Calculated properties

## PbVF₇ (P1̄, #2)
HSE06 hybrid DFT results
computed minimum direct band gap: 3.18 eV
computed band-gap energy (incl. SOC): 3.16 eV
computed lowest direct bandgap including spin-orbit interaction: 3.20 eV

## AgCuGeSe₃ (Cc, #9)
HSE06 hybrid DFT results
computed minimum direct band gap: 0.45 eV
computed band-gap energy (incl. SOC): 0.40 eV
computed lowest direct bandgap including spin-orbit interaction: 0.42 eV